Computed values

r²SCAN run on Sc4Rh2PtSn (R-3m) finished: plasma energy = 3.54 eV, r.m.s. Fermi speed = 4.41 ×10⁵ m/s, ρλ = 18.9 ×10⁻¹⁶ Ω m², lowest plasma frequency ωp = 3.42 eV, ωp,max = 3.60 eV, ρ0λ along the best axis = 18.0 ×10⁻¹⁶ Ω m²
r²SCAN run on Ca2YNi6Zn9 (P6/mmm) finished: lightness (L*) = 79, a* value = 1, CIE b* = 5, chroma (C*ab) = 5